DFT-PBEsol predicts that In<sub>5</sub>P<sub>4</sub>Sb (Imm2, #44) has a K<sub>0</sub> of 60 GPa.
DFT (LDA) gives BaCa2Ag (P4/mmm) a D(E) averaged from about 0.2 eV below to about 0.2 eV above E<sub>F</sub> of 1.148 states/eV per atom and an average Fermi velocity of 2.743 10⁵ m/s.
DD-r2SCANH predicts that AlGa<sub>3</sub>PAs<sub>3</sub> (R3m, #160) (+2.4% biaxial (11-20) strain at constant perpendicular cell length) has a theoretical lowest direct band-gap energy E<sub>dir</sub> of 1.408 eV.
DFT-PBEsol gives InTaSeCl<sub>4</sub> (C2, #5) a frequency of the lowest Γ-point optical mode (negative values denote imaginary frequencies) of 25.32 cm-1, an average ε<sub>∞</sub> of 5.459 and a directionally averaged long-wavelength refractive index of 2.337.
MS-PBEl predicts that MoRu intermetallic (Pmma, #51) has a D(E) averaged from about 0.2 eV below to about 0.2 eV above E<sub>F</sub> of 1.212 states/eV per atom.
DFT-PBEsol gives Ta<sub>2</sub>CrMn<sub>2</sub>V intermetallic (C2/m, #12) a volume of 13.4 Å³ per atom.
SevenNet-0 (machine-learned potential) predicts that Be<sub>2</sub>Zn<sub>3</sub>CdTe<sub>6</sub> (beryllium zinc cadmium telluride) (P1, #1) has a Voigt–Reuss–Hill shear modulus of 14.90 GPa, a Hill Young's modulus E<sub>H</sub> of 40.31 GPa, a highest zone-center phonon frequency of the computed cell of 423.9 cm-1, an enthalpy of mixing ΔH<sub>mix</sub> from the Cc end members BeCd<sub>2</sub>Te<sub>3</sub> and BeZn<sub>2</sub>Te<sub>3</sub> of 2.749 meV atom⁻¹, a Voigt-Reuss-Hill Poisson ratio ν<sub>VRH</sub> of 0.353 and a longitudinal wave velocity of the polycrystalline aggregate of 3.487 km/s.
DFT-PBEsol predicts that BiAg<sub>2</sub>AsO<sub>6</sub> (C2, #5) (remark: doubtful: the cell and its end members may not have kept one structure) has an enthalpy of mixing ΔH<sub>mix</sub> from the C2/m end members AgAsO<sub>3</sub> and AgBiO<sub>3</sub> of 17.97 meV atom⁻¹.